With DFT (r2SCAN), we obtain for wurtzite-type GaN with magnesium substituted on 16.7% and tantalum on 8.33% of the cation sites (stress-free, one quasi-random Ga36Mg8Ta4N48 cell) (remark: not checked against measurements) a cell parameter a of 3.239 angstrom and a lattice constant c of 5.216 angstrom.
With r2SCAN+rVV10, we obtain for a perovskite (SrTiO₃)_8 cell with 1 O missing and Sc occupying 2 of the Ti positions (lowest arrangement found, stress-free, space group P1, pseudocubic axes a ≤ b ≤ c) (remark: not checked against measurements) a lattice parameter along the a axis of 3.930 angstrom, a b lattice parameter of 3.939 angstrom, a lattice parameter c of 3.958 angstrom, a volume per f.u. of 61.28 Å³ and a mean octahedron–anion–octahedron bond angle of 168.8 deg.
Calculations on Ruddlesden-Popper Ca3Hf2O7 (stress-free, space group Cmc21, the ideal Ruddlesden-Popper cell's axes a ≤ b) with DFT (LDA) (remark: this method missed its lab check) yield a lattice parameter along the a axis of 3.966 angstrom, a b lattice parameter of 3.966 angstrom, a lattice parameter c of 19.468 angstrom and a volume per f.u. of 153.05 Å³.
Calculations on nonpolar layered hexagonal GaN in which the layers are held flat and scandium substitutes for 33.3% of all cations while occupying only alternate basal layers (stress-free, Ga32Sc16N48 cell) with DFT (LDA) yield a cell parameter a of 3.435 angstrom and a lattice constant c of 4.461 angstrom.